Computed values

| crystal | symmetry | method | remark | total magnetic moment per atom [Bohr magnetons per atom] |
|---|---|---|---|---|
| LiRuIn₂ | Fm3̄m, no. 225 | PBE | - | 0.0 |
| LiMg₂Ga₂ | P4/m, no. 83 | r2SCAN | - | 0.0 |
| MgPt₂In₄ | P4/mmm, no. 123 | PBE | - | 0.0 |
| Ba₂PdPt | Pmma, no. 51 | r2SCAN | - | 0.0 |
| Ba₂AgS₂I₂ | I4/mmm, no. 139 | r2SCAN+rVV10 | - | 0.0 |
| Na₂NiF₆ | Fm3̄m, no. 225 | r2SCAN+U | - | 0.0 |
| RbLiPb₂Te₃ | P6̄m2, no. 187 | r2SCAN+rVV10 | - | 0.0 |
| low-pressure magnesium boronitride | - | HSE06 | - | 0.0 |
| MoN | Pm-3m | r2SCAN | - | 0.0 |
| Rb₄Au₂O | I4/mmm, no. 139 | r2SCAN | - | 0.0 |
| YScTe₂ | R3̄m, no. 166 | r2SCAN | - | 0.0 |
| IrSCl | Pmmn, no. 59 | r2SCAN+rVV10 | - | 0.0 |
| Li4SeBr2 | R3m | r2SCAN+rVV10 | - | 0.0 |
| Li₂IrTlH₆ | R3m, no. 160 | r2SCAN | - | 0.0 |
| Ho₂ThMgAs₄ | P4/mmm, no. 123 | PBEsol | 4f moments left out | 0.0 |
| Bi2ZnPdO6 | R3 | r2SCAN | - | 0.0 |